According to r2SCAN meta-GGA, a (30-1)-oriented surface of Fe-Ni compound Fe7Ni3 (space group No. 12) has an E_vac − EF of 4.79 eV.

At the r2SCAN meta-GGA level, the (110) surface of Ta3Mo4 (space group I4/mmm) shows an E_vac − EF of 4.62 eV.

At the r2SCAN meta-GGA level, a (111)-oriented surface of Ti-Mo compound TiMo7 (space group No. 123) shows an E_vac − EF of 3.99 eV.

At the r2SCAN meta-GGA level, a (001)-oriented surface of Y-Ru-Al compound Y2Ru2Al (space group No. 71) shows an E_vac − EF of 2.33 eV.

At the r2SCAN meta-GGA level, a (101)-oriented surface of zirconium tin oxide Zr6Sn2O (space group No. 128) shows an E_vac − EF of 4.00 eV.

According to r2SCAN meta-GGA, a (210)-oriented surface of titanium niobium nitride TiNb2N (space group No. 129) has an E_vac − EF of 3.60 eV.

At the r2SCAN meta-GGA level, a (201)-oriented surface of hafnium rhodium silicide HfRhSi (space group No. 62) shows an E_vac − EF of 4.11 eV.

According to r2SCAN meta-GGA, the (01-15) surface of InSnO2 (space group R-3m) has an E_vac − EF of 4.24 eV.